First-principles data

With HSE06, we obtain for BaNa2Rb2Sb2 (R-3m) a computed smallest direct gap of 1.42 eV, a computed fundamental gap including spin–orbit effects of 1.11 eV and a computed lowest direct energy gap with spin–orbit effects of 1.23 eV.

With HSE06, we obtain for Cu2Na2SeTe (P-6m2) a computed smallest direct gap of 0.71 eV, a computed fundamental gap including spin–orbit effects of 0.52 eV and a computed lowest direct energy gap with spin–orbit effects of 0.52 eV.